First-principles data

## dissociative electron attachment to gas-phase SiH₂FCl yielding F⁻ and SiH₂Cl
r2SCAN-D4//ωB97X-D3(BJ) results
remark: not checked against measurements
thermochemical threshold energy at 0 K: 3.13 eV

## reaction Ru(tmm)(CO)3* → Ru(CH2C(CH)CH2)(CO)3* + H* on Ru(0001) precovered with 10.1 H per nm², 1.59 nm² cell, tmm: trimethylenemethane
r2SCAN+rVV10//rev-vdW-DF2 results
remark: the same calculation in rev-vdW-DF2 missed its lab check on clean surfaces' barriers; the search may have missed a lower arrangement of the layer
energy of the transition state relative to the gas-phase reactant: -3.00 eV
energy of the transition state less that on the clean surface, both relative to the gas: 0.62 eV

## 3-atom Mo nanocluster on β-Si₃N₄(101̄0) whose surface holds 4.5 NH₂ and 4.5 NH per nm², lowest-energy geometry found, no chemical reaction with the support
rev-vdW-DF2 results
remark: the same calculation in r2SCAN+rVV10 missed its lab check; may include a change of the surface itself; rests on an intact structure that is metastable against reacting with the surface; the program warned about an electronic state
binding energy per atom against isolated adatoms (positive if bound): 2.60 eV
energy to detach one atom as an isolated adatom: 3.10 eV
energy per atom relative to the bulk metal: 3.43 eV
binding energy per atom against free atoms (positive if bound): 3.33 eV

## bare TiN(100), full inhibitor layer of trimethylamine (bound by NMe3 → C3H8N* + ½ H2), 1.78 nm² cell, 2.8 molecules per nm²
r2SCAN+rVV10 results
remark: its electronic state is in doubt; this layer may not form
work function: 2.64 eV

## a shorted capacitor of polar (Pca21) Hf0.5Zr0.5O2 (001) between Mo(110) electrodes, 8 cation planes thick, ordered alloy, bcc Mo strained to fit the film, abrupt single-domain model, polarization counted from cubic fluorite, with Ta in place of all the outermost cations and 1/2 O added for each outermost cation at its top interface, polarized away from the top interface
r2SCAN+rVV10 results
remark: the same calculation in HSE06 missed its lab check
electron barrier (interface that the polarization points away from): 2.03 eV
electron barrier (interface that the polarization points toward): 1.48 eV
hole barrier (interface that the polarization points away from): 2.60 eV
hole barrier (interface that the polarization points toward): 3.15 eV

## the gas-phase dissociation SiCpCl⁻ (rearranged) → SiCl + Cp⁻
ωB97M-V//ωB97X-D3(BJ) results
remark: not checked against measurements
dissociation energy at 0 K: 1.84 eV

## the reaction SiN* → N* + Si* on Si-terminated NiSi2(111)
optB88-vdW//rev-vdW-DF2 results
remark: not checked against measurements
reaction energy (each species adsorbed separately): 0.62 eV

## hydroxylated alpha-Al₂O₃ (0001) carrying 15.3 × 10¹⁴ bridging OH/cm², band of the bend of OH bonded to two Al (one mode per cell) at the reacting site after the step O-MoF5* + H2O → O-MoF4(OH)* + HF (earlier: MoF6 binds at O-H and loses F as HF), 1.4 nm² surface cell
r2SCAN+rVV10 results
remark: not checked against measurements; the product may have lower forms; less sure, as it couples to atoms that were held
infrared intensity (per cell, field normal to the surface): 4.5 km/mol

## CaAuSn (space group No. 44), structure optimized with r2SCAN, axes chosen so that c > b > a
r2SCAN + spin-orbit coupling results
mean Fermi velocity: 6.39 ×10⁵ m/s

## wurtzite GaN (space group P63mc), vacancy of N, charge +3, atom: Ga with 3 N at 1.87 Å, 2.3 Å from the defect
HSE06 ΔSCF on r2SCAN geometries results
remark: such values missed their lab check, which had only other elements
core-level Ga 2p binding-energy shift (relative to the perfect crystal): 2.08 eV

## Ga DB backed by three As atoms near the GaAs(110)/HfO₂ interface, 1.0 Å into the GaAs from interface 2, the lower (110) face of GaAs against HfO2, total charge 0, reaction: Ga• + H2 → Ga-H + H
HISS results
remark: one path at one site in one model; the released atom ends up bonded, not free; not checked against measurements
forward barrier: 0.72 eV
reverse barrier: 0.89 eV
reaction energy (final less initial state): -0.17 eV

## clean Cu(111) surface, reaction [C5H4N]* + Hf(OtBu)4 → OtBu* + [C5H4N]Hf(OtBu)3* (Hf(OtBu)4 = tetrakis(tert-butoxo)hafnium) at a full inhibitor layer of pyridine (bound by pyridine → C5H4N* + ½ H2; 4.7 per nm²), less one molecule per cell,, cell footprint 1.48 nm², gas pressure set to 10 Pa
transition-state theory on rev-vdW-DF2//r2SCAN+rVV10 results
remark: not checked against measurements; a surface atom is drawn up, over an unknown barrier; from a constrained structure, not a true saddle; the final products' energy is unknown; with estimated vibrations
log10 of the net rate per site in s⁻¹, ignoring competing reactions (150 °C): -32.6
log10 of the net rate per site in s⁻¹, ignoring competing reactions (250 °C): -27.2
log10 of the net rate per site in s⁻¹, ignoring competing reactions (350 °C): -23.5

## gaseous Ni(iPr-amd)⁻, singlet, rearranged, anion of: (N,N'-diisopropylacetamidinato)nickel
PBE0-D3(BJ)//ωB97X-D3(BJ) results
remark: lacks the spin-orbit correction
electronic energy of the triplet relative to the singlet: 0.06 eV

## the gas-phase reaction InF3(NH3) → InF3 + NH3
a collision-limit estimate on ωB97M(2)//PBE0-D3(BJ) results
remark: not checked against measurements
log10 of an upper bound on the high-pressure rate constant in s⁻¹ (200 °C): 1.5
log10 of an upper bound on the high-pressure rate constant in s⁻¹ (300 °C): 4.2
log10 of an upper bound on the high-pressure rate constant in s⁻¹ (400 °C): 6.1

## Cu₂O(100) with 5.6×10¹⁴ cm⁻² bridging OH (copper native oxide model), reaction WCl5 → WCl4* + Cl* (with one of the surface's O pulled off it and onto the W, so that the unit has no bond to the surface), cell footprint 1.43 nm², gas pressure set to 10 Pa
transition-state theory on r2SCAN+rVV10 results
remark: this method missed its lab check on sticking probabilities; a lower path may exist; a lower, reacted state exists; an electron probably moves on adsorption; includes a rearrangement of the surface
log10 of the prefactor of the reaction from the adsorbed state in s⁻¹ (250 °C): 12.7
log10 of the rate constant of the reaction from the adsorbed state in s⁻¹ (250 °C): 8.6

## antipolar orthorhombic (Pbca) ZrO2 with Al on 3.12% of the cation sites, Sc on 3.12% of the cation sites and compensating vacancies on 1.56% of the O sites, stress-free, one quasi-random Zr30AlScO63 cell
DFT-LDA results
remark: not checked against measurements
shortest edge of the pseudocubic cell: 4.979 Å
middle edge of the pseudocubic cell: 5.028 Å
longest edge of the pseudocubic cell: 5.192 Å

## reactant complex of the gas-phase ligand exchange CoCp2 + AlH3 → CoHCp + AlH2Cp, doublet state
PW6B95-D3(BJ)//ωB97X-D3(BJ) results
remark: not checked against measurements
enthalpy at 298 K relative to the separated reactants: -26.8 kJ/mol

## Σ55 (756)[11-2] symmetric tilt grain boundary in bcc Nb
r2SCAN + Landauer transport results
remark: this method missed its lab check; may not be converged
specific resistance: 0.496 fΩ m²
mean electron reflection probability: 48.2 %
Landauer conductance per area: 0.9709 ×10¹⁵ S/m²

## B-doped wurtzite GaN with B on 6.25% of cation sites, zero stress, single Ga₄₅B₃N₄₈ SQS, monodomain state
r2SCAN+rVV10 results
clamped-ion piezoelectric constant e33: -0.86 C/m²
internal-strain part of the piezoelectric constant e33: 1.56 C/m²
clamped-ion elastic constant C33: 484 GPa

## a-SiO₂ terminated by OH at an areal density of 4.1 nm⁻², band of the O-H stretch of hydrogen-bonded OH bonded to Si (the highest in wavenumber of 3 such; one mode per cell) at the reacting site before the step O-H* + HfCl4 → O-HfCl3* + HCl, 1.5 nm² surface cell
r2SCAN+rVV10 results
remark: such values missed their lab check in r2SCAN+rVV10; one small patch, and a learned potential made the glass
harmonic wavenumber: 3679 cm-1
harmonic wavenumber with D in place of H: 2682 cm-1

## amorphous InGaZnO4 (cooled at 270 K/ps), O atom (bonded to 1 Ga and 2 Zn; 3.19 Å from the defect) at an O vacancy (charge 0; the missing O was bonded to 2 In and 2 Zn; nearest metals In at 1.4 Å, Zn at 2.0 Å, Zn at 2.0 Å, Zn at 3.3 Å and Ga at 3.3 Å)
r2SCAN meta-GGA results
remark: not checked against measurements; a learned potential made the glass; the structure isn't a minimum in HSE06; includes a lasting rearrangement of the glass; with the core hole its sign may differ
initial-state O 1s binding-energy shift (relative to its element's mean in the defect-free film): -0.39 eV
initial-state O 1s binding-energy shift (relative to the same atom without the defect): 0.11 eV

## NO on CoSi(100) with mixed Co/Si termination, supercell area of 1.17 nm²
r2SCAN+rVV10//rev-vdW-DF2 results
remark: not checked against measurements; the slab's lower magnetic state isn't used
mean adsorption energy per adsorbate (negative if bound) (0.9 per nm²): -2.53 eV
mean adsorption energy per adsorbate (negative if bound) (3.4 per nm²): -2.50 eV
mean adsorption energy per adsorbate (negative if bound) (5.1 per nm²): -2.41 eV
mean adsorption energy per adsorbate (negative if bound) (6.8 per nm²): -2.16 eV
mean adsorption energy per adsorbate (negative if bound) (8.5 per nm²): -1.93 eV
mean adsorption energy per adsorbate (negative if bound) (13.7 per nm²): -1.39 eV

## Ge, interstitial Au atom (Auᵢ), at the global minimum of its migration energy profile
DFT (PBEsol) results
remark: the same calculation in r2SCAN missed its lab check
relaxation volume (charge +1, Fermi level at the valence band top): 23.2 Å³
relaxation volume (charge +1, Fermi level at the conduction band bottom): 30.2 Å³

## Pca2₁ Hf₀.₅Zr₀.₅O₂ with 6.25% Sc on cation sites, compensated by vacancies on 1.56% of O sites, biaxially strained (+1%) (111) film, single Hf₁₅Zr₁₅Sc₂O₆₃ SQS, coherent polarization reversal, O-crossing path through Pbcm (cation planes traversed)
r2SCAN+rVV10 results
remark: not checked against measurements
switching barrier: 156.0 meV per formula unit
energy of the reversed state relative to the start, with the dopants left in place: -0.5 meV per formula unit
spontaneous polarization (half the charge switched along c): 68.0 μC/cm²
spontaneous polarization (normal to the film): 39.1 μC/cm²